DFT results

compound, space group, functional, result, observed
Ga4SnSb2Se, I-42m, r2SCAN+rVV10, mass per unit volume 5.44 g/cc; E_compound − E_competing phases 47 meV per atom; atomization energy per atom 3.21 eV atom⁻¹, -
Ca2Li3N3Ni3, No. 47, r2SCAN, mass per unit volume 3.51 g/cc; E_compound − E_competing phases 67 meV per atom; atomization energy per atom 3.90 eV atom⁻¹; Fermi-level density of states 0.17 per eV per atom, -
AsGa2Rh5, No. 55, r2SCAN, mass per unit volume 10.85 g/cc; E_compound − E_competing phases 12 meV per atom; atomization energy per atom 5.02 eV atom⁻¹; Fermi-level density of states 0.67 per eV per atom, -
C2HfZr3, No. 164, PBEsol, mass per unit volume 7.91 g/cc; E_compound − E_competing phases 63 meV per atom; Fermi-level density of states 0.59 per eV per atom, -
Cd8STe7, No. 216, r2SCAN+rVV10, mass per unit volume 5.69 g/cc; E_compound − E_competing phases 18 meV per atom; atomization energy per atom 2.48 eV atom⁻¹, -
mullite-type Al5BO9, -, r2SCAN+rVV10, mass per unit volume 2.95 g/cc; E_compound − E_competing phases 19 meV per atom; atomization energy per atom 6.61 eV atom⁻¹, "density = 2.92 g/cm³ (ceramic, 99% dense)"
CsNbSBr4, C2, r2SCAN+rVV10, mass per unit volume 4.25 g/cc; E_compound − E_competing phases 27 meV per atom; atomization energy per atom 3.72 eV atom⁻¹, -
AsNbNi, No. 62, r2SCAN, mass per unit volume 8.87 g/cc; E_compound − E_competing phases -17 meV per atom; atomization energy per atom 5.24 eV atom⁻¹; Fermi-level density of states 0.15 per eV per atom, -